Formula & Case & Method & Remark & Result \\
\hline
Sc_Ga–O_N complex at the 180° domain wall lying in the (21-30) plane of wurtzite GaN & IDB* with kinks 2.5 u.c. apart, migration step = shift of the existing kinks, q = +1, r$_1$ = (0.333, 0.667, 0), r$_2$ = (0.333, 0.667, -0.5) (fractional, nonpolar parent cell), A$_{wall}$ = 87 Å² per defect & HSE06 on r2SCAN+rVV10 geometries & not checked against measurements; uncorrected for its images' field, which can attract the wall & E$_a$ for the wall step through the defect, easier direction 0.722 eV; barrier to the wall stepping through the defect in the less favorable direction 0.897 eV; overall activation energy for the domain wall to cross the defect, easier direction 1.289 eV; highest overall energy barrier for domain-wall motion past the defect in the harder direction 1.530 eV \\
GeH(SiH$_3$)(OH)-H + OH⁻ (aqueous Ge-H cleavage, SiGe cluster model) & associative pathway, 3 additional explicit waters, etchant concentration 1 mol/L & LC-ωPBE-D3(BJ)/SMD//B3LYP-D4 & this method missed its lab check; no saddle was found, so a constrained structure stands in for it & ΔG of TS2 vs. separated reactants (Ge–H cleavage, 25 °C) 108.8 kJ/mol \\
*CH$_2$CH$_2$OH → *CHCH$_2$OH + *H over Ir(111) & - & rev-vdW-DF2 & this method missed its lab check & activation energy from the adsorbed reactant 0.45 eV \\
low-density a-InGaZnO$_4$ (ρ = 4.75 g/cm³) & Ga atom (bonded to 4 O at 1.81 to 1.87 Å), defect-free, melt-quenched sample 4 & HSE06 on r2SCAN geometries & such values missed their lab check; a learned potential made the glass & C_Q (e²qQ/h) of ⁷¹Ga -19.6 MHz \\
gas-phase reaction WF$_6$ + HI → WF$_5$I + HF & - & ωB97X-D3(BJ) & - & ΔS‡(298 K, 1 bar) relative to separated reactants on the singlet surface -129.1 J/(mol K); change in zero-point energy on going from the free reactants to the singlet transition state 1.1 kJ/mol \\
hexagonal gallium(III) nitride & H$_\text{i}$-V$_\text{Ga}$ associate, charge 0, spin 1, about Cs symmetry, nucleus: N with 3 Ga at 1.93 to 1.94 Å, with the most spin, mean of 2 alike & r2SCAN on HSE06 geometries & - & quadrupolar coupling constant C$_Q$ for nitrogen-14 3.67 MHz; Voronoi spin population of the atom 0.766 electrons \\
pristine TiN(100) & MoOCl4 adsorbed on a full inhibitor layer of pyridine (bound by pyridine → C5H4N* + ½ H2; 4.5 per nm²), simulation cell cross-section 1.78 nm² & transition-state theory on rev-vdW-DF2//r2SCAN+rVV10 & not checked against measurements; each molecule is taken to wait as the bound ion; the adsorbed precursor is ionized, so this holds only at about one per cell; with estimated vibrations & E$_a$(molecular desorption, 400 °C) in the Arrhenius rate law 2.12 eV; log10 of the rate coefficient for molecular desorption in s⁻¹ at 250 °C -3.9; log10 of the rate coefficient for molecular desorption in s⁻¹ at 400 °C 0.7; log10 of the rate coefficient for molecular desorption in s⁻¹ at 550 °C 3.6 \\
pseudomorphic Co/Al(110) & - & rev-vdW-DF2 & the same calculation in r2SCAN+rVV10 missed its lab check on wetting & energy to add 2 monolayers together from the unstrained bulk metal, per cell with one atom in each 1.00 eV \\